## amorphous InGaZnO4 (a-InGaZnO4), Ga atom (bonded to 5 O at 1.87 to 2.04 Å), defect-free, quenched sample 6
LAK on r²SCAN geometries results
remark: such values missed their lab check; a learned potential made the glass
quadrupole coupling C_Q of ⁷¹Ga: -7.2 MHz